DFT results

Ca₂Cu₄Ga₃Si (P4̄m2, tetragonal) by SOGGA => near-Fermi-level density of states (DOS, window half-width ≈ 0.4 eV) 0.408 states/eV per atom
MoReS₃Te (Pm, monoclinic), substitutional Bi impurity at the Mo site (3-fold site), on 1 of 4 sublattice sites by rVV10 => near-Fermi-level density of states (DOS, window half-width ≈ 0.4 eV) 0.447 states/eV per atom
Hf₅S₈ (R3̄m, rhombohedral), substitutional Se impurity at the S site (3-fold site), on 1 of 16 sublattice sites by DFT (r2SCAN) => near-Fermi-level density of states (DOS, window half-width ≈ 0.4 eV) 0.308 states/eV per atom
ordered VMoGe₁.₅Si₂.₅ (Amm2, orthorhombic), substitutional Zr impurity at the vanadium site (next to 3 Ge and 7 Si), on 1 of 6 sublattice sites by hybrid DFT (HSE06) => near-Fermi-level density of states (DOS, window half-width ≈ 0.4 eV) 0.265 states/eV per atom
MgSc₃Ru₂ (P4/mmm, tetragonal), substitutional Ag impurity at the Mg site, Ag doping level: 25% by r2SCAN+SOC => near-Fermi-level density of states (DOS, window half-width ≈ 0.4 eV) 0.524 states/eV per atom
Pt₅SnP (P4/mmm, tetragonal), substitutional Pd impurity at the Pt site (11-fold site), on 1 of 20 sublattice sites by hybrid DFT (HSE06) => near-Fermi-level density of states (DOS, window half-width ≈ 0.4 eV) 0.276 states/eV per atom
Ti₂TaSn (P4₂/mmc, tetragonal), substitutional Hf impurity at the Ti site, on 1 of 16 sublattice sites by r2SCAN+rVV10 => near-Fermi-level density of states (DOS, window half-width ≈ 0.4 eV) 1.302 states/eV per atom
Mg₃Pt₂PdGa₃ (P31m, trigonal) by HSE12s => near-Fermi-level density of states (DOS, window half-width ≈ 0.4 eV) 0.276 states/eV per atom
VNi₂Zn (P4/mmm, tetragonal) by DFT (r2SCAN) => near-Fermi-level density of states (DOS, window half-width ≈ 0.4 eV) 0.674 states/eV per atom
Ti₂NbC₂N (I4mm, tetragonal), neutral Ti vacancy (next to 5 C and 1 N), 30-atom supercell by hybrid DFT (HSE06) => near-Fermi-level density of states (DOS, window half-width ≈ 0.4 eV) 0.222 states/eV per atom
TaMoCN (P3m1, trigonal) by DFT (r2SCAN) => near-Fermi-level density of states (DOS, window half-width ≈ 0.4 eV) 0.297 states/eV per atom
Sc₆SiSe₃S₂ (C2/m, monoclinic), substitutional In impurity at the Sc site (site 2 of 2), on 1 of 18 sublattice sites by hybrid DFT (HSE06) => near-Fermi-level density of states (DOS, window half-width ≈ 0.4 eV) 0.344 states/eV per atom
IrPb₄ (P4/nbm, tetragonal) by DFT-PBEsol => near-Fermi-level density of states (DOS, window half-width ≈ 0.4 eV) 0.474 states/eV per atom
BiGaSnTe (R3m, rhombohedral), neutral Bi-on-Ga antisite, 28-atom supercell by vdW-DF-cx => near-Fermi-level density of states (DOS, window half-width ≈ 0.4 eV) 0.107 states/eV per atom
CuAl2-type Ta₂Ni by optB86b-vdW => near-Fermi-level density of states (DOS, window half-width ≈ 0.4 eV) 0.941 states/eV per atom
Zr₈CO₃ (C2/m, monoclinic), neutral C interstitial, 36-atom supercell by DFT (LDA) => near-Fermi-level density of states (DOS, window half-width ≈ 0.4 eV) 0.581 states/eV per atom
Pt₅NiAs (Pmmm, orthorhombic) by HISS (remark: doubtful: the run may have ended in a false, metastable or unconverged electronic or spin state) => near-Fermi-level density of states (DOS, window half-width ≈ 0.4 eV) 0.325 states/eV per atom, largest on-site spin moment 1.657 Bohr magnetons
Pt₇Cu (Fm3̄m, cubic), substitutional Mg impurity at the Pt site (next to 2 Cu and 10 Pt), on 1 of 28 sublattice sites by hybrid DFT (HSE06) => near-Fermi-level density of states (DOS, window half-width ≈ 0.4 eV) 0.743 states/eV per atom
LaZr₂Ga₂ (I4/mmm, tetragonal), neutral Ga-on-Zr antisite, 25-atom supercell by HSEsol => near-Fermi-level density of states (DOS, window half-width ≈ 0.4 eV) 0.770 states/eV per atom
CeCuOS (P4/nmm, tetragonal), neutral O vacancy, 32-atom supercell by DFT-PBEsol => near-Fermi-level density of states (DOS, window half-width ≈ 0.4 eV) 1.755 states/eV per atom, spin polarization P close to the Fermi level 72.39 %, total spin moment per cell 7.935 Bohr magnetons, largest on-site spin moment 0.788 Bohr magnetons
ThBrCl (P2₁/m, monoclinic) by rVV10 => near-Fermi-level density of states (DOS, window half-width ≈ 0.4 eV) 0.505 states/eV per atom
Sc₄BiSb₂ (I4̄2d, tetragonal), substitutional Cd impurity at the Sb site, on 1 of 8 sublattice sites by r2SCAN+SOC => near-Fermi-level density of states (DOS, window half-width ≈ 0.4 eV) 0.940 states/eV per atom
TiWN2 (P3m1) by v2-sregTM => near-Fermi-level density of states (DOS, window half-width ≈ 0.4 eV) 0.579 states/eV per atom
ordered Ge₀.₅SiSn₀.₅C (P6₃mc, hexagonal) by DFT-PBEsol (remark: doubtful) => near-Fermi-level density of states (DOS, window half-width ≈ 0.4 eV) 0.151 states/eV per atom
LaRhAgGa₂ (Cmme, orthorhombic), substitutional Au impurity at the Ag site, on 1 of 6 sublattice sites by hybrid DFT (HSE06) => near-Fermi-level density of states (DOS, window half-width ≈ 0.4 eV) 0.425 states/eV per atom
TlCr3Se5 (P-1), Ni substituting for Cr (site 3 of 4), 1 in 12 by SCAN+rVV10 => near-Fermi-level density of states (DOS, window half-width ≈ 0.4 eV) 0.169 states/eV per atom, spin polarization P close to the Fermi level 84.90 %, total spin moment per cell 34 Bohr magnetons, largest on-site spin moment 3.092 Bohr magnetons
Mo₂CrPtN (P4/mmm, tetragonal) by SOGGA11 => near-Fermi-level density of states (DOS, window half-width ≈ 0.4 eV) 1.006 states/eV per atom, spin polarization P close to the Fermi level -0.46 %, largest on-site spin moment 0.902 Bohr magnetons
Cu3Au-type MnPt₃, substitutional Pd impurity at the Mn site, on 1 of 8 sublattice sites by DFT (r2SCAN) => near-Fermi-level density of states (DOS, window half-width ≈ 0.4 eV) 0.797 states/eV per atom, spin polarization P close to the Fermi level 5.05 %, total spin moment per cell 31.52 Bohr magnetons, largest on-site spin moment 4.171 Bohr magnetons
Y₂NiGe₃ (P6/mmm, hexagonal) by DFT-PBEsol => near-Fermi-level density of states (DOS, window half-width ≈ 0.4 eV) 0.393 states/eV per atom
HfMnAu4 (P4/mmm), Sc substituting for Hf, 1 in 4 by DFT (r2SCAN) => near-Fermi-level density of states (DOS, window half-width ≈ 0.4 eV) 0.337 states/eV per atom, spin polarization P close to the Fermi level 15.33 %, total spin moment per cell 16.62 Bohr magnetons, largest on-site spin moment 4.315 Bohr magnetons
BaAg4Sb2 (P42/mnm) by HSEsol => near-Fermi-level density of states (DOS, window half-width ≈ 0.4 eV) 0.173 states/eV per atom
BaNb₇O₉ (P4/mmm, tetragonal), substitutional Cd impurity at the Nb site (site 3 of 3), Cd doping level: 14.3% by DFT (LDA) => near-Fermi-level density of states (DOS, window half-width ≈ 0.4 eV) 0.340 states/eV per atom